First-principles data

Q: What does PBEsol give for HfNbC2 [R-3m] (+1% biaxial strain in the (11-20) plane)?
A: The electron-phonon coupling parameter is 0.568 and the electronic mean free path at T = 300 K is 5.559 nm.

Task: estimate the r2SCAN result for Sr3MgN [Pm-3m].
Answer: electron-phonon coupling parameter 0.222 and electronic mean free path at T = 300 K 8.128 nm

Q: What does PBEsol give for magnesium silver antimonide (MgAgSb) [F-43m]?
A: The electron-phonon coupling parameter is 0.203 and the electronic mean free path at T = 300 K is 16.36 nm.

Q: What does PBEsol give for TiMo2Ir [F-43m] (on the lattice of TiMo2Al)?
A: The electron-phonon coupling parameter is 0.797 and the electronic mean free path at T = 300 K is 2.248 nm.

Task: estimate the r2SCAN result for Heusler YCu2In [Fm-3m] (remark: doubtful: two programs disagree under PBEsol).
Answer: electron-phonon coupling parameter 0.358

Task: estimate the r2SCAN result for ZrZn6 [Fm-3m].
Answer: electron-phonon coupling parameter 1.407 and electronic mean free path at T = 300 K 2.187 nm

Task: estimate the PBEsol result for TaTiSi2 [Pmn2_1] (on the lattice of ZrTiSi2).
Answer: electron-phonon coupling parameter 0.452 and electronic mean free path at T = 300 K 4.688 nm

Q: What does r2SCAN give for SnCu [Cmcm]?
A: The electron-phonon coupling parameter is 0.484 and the electronic mean free path at T = 300 K is 11.32 nm.

Q: What does r2SCAN give for V6RhSi [Pm-3] (remark: doubtful)?
A: The electron-phonon coupling parameter is 1.217 and the electronic mean free path at T = 300 K is 1.230 nm.

Task: estimate the PBEsol result for Cu7Ge [Fm-3m] (+2.25% shear strain between [110] and [001]).
Answer: electron-phonon coupling parameter 0.184 and electronic mean free path at T = 300 K 20.10 nm

Q: What does PBEsol give for Sr2ZnAl6 [C2/m] (on the lattice of Ca2ZnAl6)?
A: The electron-phonon coupling parameter is 0.325 and the electronic mean free path at T = 300 K is 10.18 nm.

Q: What does r2SCAN give for TaNbB4 [Pmmm] (1 + 1 superlattice)?
A: The electron-phonon coupling parameter is 0.953 and the electronic mean free path at T = 300 K is 5.988 nm.

Q: What does PBEsol give for TaVGe [Fmmm] (on the lattice of TaNbGe) (remark: doubtful)?
A: The electron-phonon coupling parameter is 0.964 and the electronic mean free path at T = 300 K is 1.316 nm.

Task: estimate the r2SCAN result for TaAl5 [Cm].
Answer: electron-phonon coupling parameter 0.371 and electronic mean free path at T = 300 K 11.01 nm

Task: estimate the r2SCAN result for V6IrGe [Pm-3].
Answer: electron-phonon coupling parameter 0.975 and electronic mean free path at T = 300 K 1.544 nm

Task: estimate the r2SCAN result for Au7Sn [Fm-3m].
Answer: electron-phonon coupling parameter 0.449 and electronic mean free path at T = 300 K 9.109 nm

Task: estimate the r2SCAN result for Y3InO [Pm-3m].
Answer: electron-phonon coupling parameter 0.405 and electronic mean free path at T = 300 K 5.335 nm

Task: estimate the r2SCAN result for PtNiB2 [Pmn2_1].
Answer: electron-phonon coupling parameter 0.502 and electronic mean free path at T = 300 K 4.691 nm

Q: What does r2SCAN give for ZrTa2MoB4 [Pmm2]?
A: The electron-phonon coupling parameter is 0.272 and the electronic mean free path at T = 300 K is 11.92 nm.

Task: estimate the PBEsol result for AgAl6 [C2/m] (on the lattice of CuAl6).
Answer: electron-phonon coupling parameter 0.390 and electronic mean free path at T = 300 K 15.16 nm

Task: estimate the PBEsol result for TaZrC2 [Pmmn].
Answer: electron-phonon coupling parameter 0.529 and electronic mean free path at T = 300 K 6.458 nm

Q: What does PBEsol give for CaRhCu4 [F-43m] (on the lattice of CaAgCu4)?
A: The electron-phonon coupling parameter is 0.282 and the electronic mean free path at T = 300 K is 5.549 nm.

Task: estimate the PBEsol result for L12 PdAu3.
Answer: electron-phonon coupling parameter 0.115 and electronic mean free path at T = 300 K 40.73 nm

Q: What does r2SCAN give for face-centered cubic palladium (+1.6% biaxial strain in the (110) plane)?
A: The electron-phonon coupling parameter is 0.413 and the electronic mean free path at T = 300 K is 7.371 nm.